We ran GGA-PBEsol on Y$_2$Ta$_2$O$_9$ (space group C2/m, #12) and found that its crystal density is 6.384 g/cc, its average nearest-neighbor distance ⟨d$_{NN}$⟩ is 1.981 Å, its cell parameter a is 15.29 Å, its b is 3.809 Å, its lattice constant c is 6.522 Å and its conventional unit-cell parameter β is 110.5 degrees.
In experiments on HfSi2 (Cmcm), the density is 7.98 g/cm³. When HfSi2 (space group Fm-3m) is calculated with GGA-PBEsol, the crystal density is 6.576 g/cc, the average nearest-neighbor distance ⟨d$_{NN}$⟩ is 2.680 Å, the cell parameter a is 6.189 Å and the minimum pair distance r$_{min}$ around Hf sites is 2.680 Å.